First-principles data

- Mn4P6ON12 (No. 217): r2SCAN and HSE06 highest electromechanical coupling k² in the thickness-shear mode 0.4 %, max. e31,f (clamped film) 0.16 C/m2, largest energy harvesting figure of merit e31,f²/ε 0.35 GPa
- rhombohedral perovskite CsGeCl3: r2SCAN+rVV10 and r2SCAN highest electromechanical coupling k² in the thickness-shear mode 3.7 %, max. e31,f (clamped film) 0.14 C/m2, largest energy harvesting figure of merit e31,f²/ε 0.22 GPa
- CaYAsSe (No. 160): r2SCAN+rVV10 and r2SCAN highest electromechanical coupling k² in the thickness-shear mode 0.2 %, max. e31,f (clamped film) 0.15 C/m2, largest energy harvesting figure of merit e31,f²/ε 0.15 GPa
- ZnBeTe2 (No. 26): r2SCAN+rVV10 and r2SCAN highest electromechanical coupling k² in the thickness-shear mode 0.2 %, max. e31,f (clamped film) 0.08 C/m2, largest energy harvesting figure of merit e31,f²/ε 0.08 GPa
- CaLa2B10O19 (C2): r2SCAN highest electromechanical coupling k² in the thickness-shear mode 3.0 %, max. e31,f (clamped film) 0.42 C/m2, largest energy harvesting figure of merit e31,f²/ε 2.2 GPa
- Cu2MgSiSe2S2 (C2): r2SCAN highest electromechanical coupling k² in the thickness-shear mode 1.3 %, max. e31,f (clamped film) 0.23 C/m2, largest energy harvesting figure of merit e31,f²/ε 0.7 GPa
- Cu2HgSiSe4 (Pmn21): r2SCAN highest electromechanical coupling k² in the thickness-shear mode 1.2 %, max. e31,f (clamped film) 0.34 C/m2, largest energy harvesting figure of merit e31,f²/ε 0.7 GPa
- CaZnSiO4·H2O (No. 9): r2SCAN highest electromechanical coupling k² in the thickness-shear mode 1.8 %, max. e31,f (clamped film) 0.27 C/m2, largest energy harvesting figure of merit e31,f²/ε 1.1 GPa
- PbFe3(PO4)(SO4)(OH)6 (No. 160): r2SCAN+U and HSE06 highest electromechanical coupling k² in the thickness-shear mode 1.2 %, max. e31,f (clamped film) 0.41 C/m2, largest energy harvesting figure of merit e31,f²/ε 0.82 GPa
- FeRhTeO6 (P42nm): r2SCAN+U and HSE06 highest electromechanical coupling k² in the thickness-shear mode 1.4 %, max. e31,f (clamped film) 0.56 C/m2, largest energy harvesting figure of merit e31,f²/ε 2.7 GPa
- melilite-type La2Be2GeO7: r2SCAN highest electromechanical coupling k² in the thickness-shear mode 0.4 %, max. e31,f (clamped film) 0.23 C/m2, largest energy harvesting figure of merit e31,f²/ε 0.54 GPa
- CsPO2N2H4 (P43212): r2SCAN highest electromechanical coupling k² in the thickness-shear mode 0.0 %, max. e31,f (clamped film) 0.03 C/m2, largest energy harvesting figure of merit e31,f²/ε 0.02 GPa
- monoclinic Ga2S3: r2SCAN highest electromechanical coupling k² in the thickness-shear mode 1.5 %, max. e31,f (clamped film) 0.24 C/m2, largest energy harvesting figure of merit e31,f²/ε 0.6 GPa
- Mo2Se3S (P3m1): r2SCAN+rVV10 and r2SCAN highest electromechanical coupling k² in the thickness-shear mode 0.3 %, max. e31,f (clamped film) 0.02 C/m2, largest energy harvesting figure of merit e31,f²/ε 0 GPa
- LaYCu2O2Se2 (No. 99): r2SCAN highest electromechanical coupling k² in the thickness-shear mode 9.7 %, max. e31,f (clamped film) 0.82 C/m2, largest energy harvesting figure of merit e31,f²/ε 3.7 GPa
- CdGeAsP (No. 24): r2SCAN highest electromechanical coupling k² in the thickness-shear mode 0.1 %, max. e31,f (clamped film) 0.12 C/m2, largest energy harvesting figure of merit e31,f²/ε 0.1 GPa
- wurtzite LaN (P63mc): r2SCAN highest electromechanical coupling k² in the thickness-shear mode 31.8 %, max. e31,f (clamped film) 2.13 C/m2, largest energy harvesting figure of merit e31,f²/ε 19.7 GPa
- MnFeTi2O6 (No. 1): PBEsol+U highest electromechanical coupling k² in the thickness-shear mode 0.6 %, max. e31,f (clamped film) 0.35 C/m2, largest energy harvesting figure of merit e31,f²/ε 0.6 GPa
- Ag3SbS4 (No. 31): r2SCAN highest electromechanical coupling k² in the thickness-shear mode 7.8 %, max. e31,f (clamped film) 0.55 C/m2, largest energy harvesting figure of merit e31,f²/ε 3.2 GPa
- BaSrAgBi (No. 216): r2SCAN+rVV10 and r2SCAN highest electromechanical coupling k² in the thickness-shear mode 0.0 %, max. e31,f (clamped film) 0.06 C/m2, largest energy harvesting figure of merit e31,f²/ε 0.01 GPa
- InAl3N4 (No. 8): r2SCAN highest electromechanical coupling k² in the thickness-shear mode 6.4 %, max. e31,f (clamped film) 0.89 C/m2, largest energy harvesting figure of merit e31,f²/ε 8.9 GPa
- GdFe3(BO3)4 (No. 155): r2SCAN+U and HSE06 highest electromechanical coupling k² in the thickness-shear mode 11.5 %, max. e31,f (clamped film) 1.60 C/m2, largest energy harvesting figure of merit e31,f²/ε 21.1 GPa
- ZrGeTe3Se (No. 36): r2SCAN+rVV10 and r2SCAN highest electromechanical coupling k² in the thickness-shear mode 2.4 %, max. e31,f (clamped film) 0.23 C/m2, largest energy harvesting figure of merit e31,f²/ε 0.38 GPa
- La4Bi2O9 (No. 1): r2SCAN highest electromechanical coupling k² in the thickness-shear mode 21.5 %, max. e31,f (clamped film) 1.43 C/m2, largest energy harvesting figure of merit e31,f²/ε 10.4 GPa
- BiInO3 (No. 161): r2SCAN highest electromechanical coupling k² in the thickness-shear mode 58.1 %, max. e31,f (clamped film) 5.27 C/m2, largest energy harvesting figure of merit e31,f²/ε 53.4 GPa
- HoAgTe2 (No. 113): r2SCAN+rVV10 and r2SCAN highest electromechanical coupling k² in the thickness-shear mode 2.2 %, max. e31,f (clamped film) 0.58 C/m2, largest energy harvesting figure of merit e31,f²/ε 2.3 GPa
- Co2Mn3O8 (No. 31): r2SCAN+U and PBEsol+U highest electromechanical coupling k² in the thickness-shear mode 0.2 %, max. e31,f (clamped film) 0.12 C/m2, largest energy harvesting figure of merit e31,f²/ε 0.15 GPa
- Ba2ZnHfS5 (No. 36): r2SCAN+rVV10 and r2SCAN highest electromechanical coupling k² in the thickness-shear mode 0.3 %, max. e31,f (clamped film) 0.19 C/m2, largest energy harvesting figure of merit e31,f²/ε 0.3 GPa
- BaCaMgSb2 (Cmc21): r2SCAN+rVV10 and r2SCAN highest electromechanical coupling k² in the thickness-shear mode 2.3 %, max. e31,f (clamped film) 0.46 C/m2, largest energy harvesting figure of merit e31,f²/ε 1.4 GPa
- La3SiO2N3 (No. 42): r2SCAN highest electromechanical coupling k² in the thickness-shear mode 4.2 %, max. e31,f (clamped film) 0.90 C/m2, largest energy harvesting figure of merit e31,f²/ε 1.3 GPa
- In7AlP8 (No. 216): r2SCAN+rVV10 and r2SCAN highest electromechanical coupling k² in the thickness-shear mode 0.0 %, max. e31,f (clamped film) 0.04 C/m2, largest energy harvesting figure of merit e31,f²/ε 0 GPa
- AgAlGeSe4 (I-4): r2SCAN+rVV10 and r2SCAN highest electromechanical coupling k² in the thickness-shear mode 1.5 %, max. e31,f (clamped film) 0.22 C/m2, largest energy harvesting figure of merit e31,f²/ε 0.58 GPa